{"formula": "GaZnBa₄", "sg": "P4/mmm", "xc": "r2SCAN+rVV10", "wavelength at the reflectance minimum [nm]": 690, "minimum reflectance of the dip [%]": 54}
{"formula": "Sc4SnGeC", "sg": "Cmcm", "xc": "r2SCAN", "wavelength at the reflectance minimum [nm]": 410, "minimum reflectance of the dip [%]": 40}
{"formula": "YNiGa2", "sg": "Cmcm", "xc": "r2SCAN", "wavelength at the reflectance minimum [nm]": 410, "minimum reflectance of the dip [%]": 42}
{"formula": "Sn₂Ni₄Sc₃", "sg": "P-3m1", "xc": "r2SCAN", "wavelength at the reflectance minimum [nm]": 540, "minimum reflectance of the dip [%]": 42}
{"formula": "ZnRu₄Y₅", "sg": "P4/mmm", "xc": "r2SCAN", "wavelength at the reflectance minimum [nm]": 420, "minimum reflectance of the dip [%]": 37}
{"formula": "CdRhTb₄", "sg": "F-43m", "xc": "r2SCAN", "wavelength at the reflectance minimum [nm]": 610, "minimum reflectance of the dip [%]": 50}
{"formula": "Ru₂Ta", "sg": "Cmmm", "xc": "r2SCAN", "wavelength at the reflectance minimum [nm]": 610, "minimum reflectance of the dip [%]": 56}
{"formula": "LaPdAl", "sg": "P-62m", "xc": "r2SCAN", "wavelength at the reflectance minimum [nm]": 620, "minimum reflectance of the dip [%]": 53}
{"formula": "RhNiMg₄", "sg": "P4/mmm", "xc": "r2SCAN", "wavelength at the reflectance minimum [nm]": 560, "minimum reflectance of the dip [%]": 49}
{"formula": "InSc₂N", "sg": "R-3m", "xc": "r2SCAN", "wavelength at the reflectance minimum [nm]": 440, "minimum reflectance of the dip [%]": 42}
{"formula": "Sn₄Zn₃AgSr₂", "sg": "P-4m2", "xc": "r2SCAN", "wavelength at the reflectance minimum [nm]": 580, "minimum reflectance of the dip [%]": 49}
{"formula": "GaZnSr₂", "sg": "P4/mmm", "xc": "r2SCAN", "wavelength at the reflectance minimum [nm]": 680, "minimum reflectance of the dip [%]": 59}
{"formula": "Sc₄SiAsTe₂", "sg": "P2/m", "xc": "r2SCAN", "wavelength at the reflectance minimum [nm]": 500, "minimum reflectance of the dip [%]": 35}
{"formula": "Sn₂Cu₄Sr", "sg": "I4/mcm", "xc": "r2SCAN", "wavelength at the reflectance minimum [nm]": 740, "minimum reflectance of the dip [%]": 46}
{"formula": "Al₂AuBa", "sg": "Cmcm", "xc": "r2SCAN", "wavelength at the reflectance minimum [nm]": 390, "minimum reflectance of the dip [%]": 41}
{"formula": "AuPd₆La", "sg": "P4/mmm", "xc": "r2SCAN", "wavelength at the reflectance minimum [nm]": 570, "minimum reflectance of the dip [%]": 45}
{"formula": "Ru₆La₂CaP₆", "sg": "Immm", "xc": "r2SCAN", "wavelength at the reflectance minimum [nm]": 530, "minimum reflectance of the dip [%]": 42}
{"formula": "GaTi₆Ge", "sg": "P-6m2", "xc": "r2SCAN", "wavelength at the reflectance minimum [nm]": 660, "minimum reflectance of the dip [%]": 53}
{"formula": "Ti5Mn4Ag", "sg": "P4/mmm", "xc": "r2SCAN", "wavelength at the reflectance minimum [nm]": 670, "minimum reflectance of the dip [%]": 50}
{"formula": "ZnLa₂Si", "sg": "Fm-3m", "xc": "r2SCAN", "wavelength at the reflectance minimum [nm]": 620, "minimum reflectance of the dip [%]": 51}
{"formula": "Sr2La4As3O2", "sg": "I4/mmm", "xc": "r2SCAN+rVV10", "wavelength at the reflectance minimum [nm]": 610, "minimum reflectance of the dip [%]": 23}
{"formula": "BiAg₄Mg", "sg": "F-43m", "xc": "r2SCAN", "wavelength at the reflectance minimum [nm]": 460, "minimum reflectance of the dip [%]": 56}
{"formula": "Ba2Pd4InBi3", "sg": "P-4m2", "xc": "r2SCAN+rVV10", "wavelength at the reflectance minimum [nm]": 480, "minimum reflectance of the dip [%]": 27}
{"formula": "Y₈CN₃S₃", "sg": "R-3m", "xc": "r2SCAN", "wavelength at the reflectance minimum [nm]": 410, "minimum reflectance of the dip [%]": 16}
{"formula": "In₂Cu₄MnSc", "sg": "P4/mmm", "xc": "r2SCAN", "wavelength at the reflectance minimum [nm]": 440, "minimum reflectance of the dip [%]": 39}
{"formula": "Rh₁₂Zr₄P", "sg": "Im-3m", "xc": "r2SCAN", "wavelength at the reflectance minimum [nm]": 730, "minimum reflectance of the dip [%]": 48}
{"formula": "CaAuIn3", "sg": "P21/m", "xc": "r2SCAN", "wavelength at the reflectance minimum [nm]": 560, "minimum reflectance of the dip [%]": 64}
{"formula": "ScSe", "sg": "P-6m2", "xc": "r2SCAN", "wavelength at the reflectance minimum [nm]": 440, "minimum reflectance of the dip [%]": 27}
{"formula": "Au₂Ca₅Sb₅", "sg": "C2/m", "xc": "r2SCAN+rVV10", "wavelength at the reflectance minimum [nm]": 630, "minimum reflectance of the dip [%]": 40}
{"formula": "ZnIr₄Hf₂Sc", "sg": "R-3m", "xc": "r2SCAN", "wavelength at the reflectance minimum [nm]": 500, "minimum reflectance of the dip [%]": 39}
{"formula": "Cu₈Ge₂Si", "sg": "Immm", "xc": "r2SCAN", "wavelength at the reflectance minimum [nm]": 570, "minimum reflectance of the dip [%]": 44}
{"formula": "Ga₄ZnCo", "sg": "Ibam", "xc": "r2SCAN", "wavelength at the reflectance minimum [nm]": 420, "minimum reflectance of the dip [%]": 54}